Simulation summary

Q: What does PBEsol give for HfW2B4 (Immm)?
A: The density ρ is 14.00 g cm⁻³ and the DOS at EF is 0.30 per eV per atom.